Calculated properties

triclinic CoNa₂Si₄O₁₀ (P-1, No. 2) was studied in r2SCAN+U, where its m_h at 10° to [100] equals 28 m_0.
tetragonal AmK₃F₈ (I4/mmm, No. 139) was studied in r2SCAN meta-GGA, where its in-plane (ab) hole effective mass equals 26 m_0 and its c-axis hole mass m_h,c equals 6.3 m_0.